DFT results

BCl3/Si(100)-(2×1)-Cl (one Cl bonded to each dimer atom), molecular adsorption, coverage 0.85 nm⁻²
functional: HSE06-D3//r2SCAN+rVV10
remark: not checked against measurements
adsorption energy (negative if bound): -0.30 eV

BF3 on bare low-quartz SiO2(0001) with siloxane bridges, molecular adsorption, coverage 0.70 nm⁻²
functional: RPBE-D3//r2SCAN+rVV10
remark: not checked against measurements
adsorption energy (negative if bound): -0.18 eV

H2_ad on the ruthenium (10-15) facet already bearing Cp ligands at a surface density of 2.4 nm⁻², supercell area of 1.69 nm²
functional: r2SCAN+rVV10//rev-vdW-DF2
remark: the same calculation in rev-vdW-DF2 missed its lab check on clean surfaces; the search may have missed a lower arrangement of the layer
adsorption energy E_ads (negative = bound): -0.70 eV

B2H6 adsorbate on a fluorinated m-HfO2(-111) slab, 18.3 F atoms/nm², molecular adsorption, coverage 0.76 nm⁻²
functional: HSE06-D3//r2SCAN+rVV10
remark: not checked against measurements; the surface is metastable, as it has a lower form
adsorption energy (negative if bound): -0.41 eV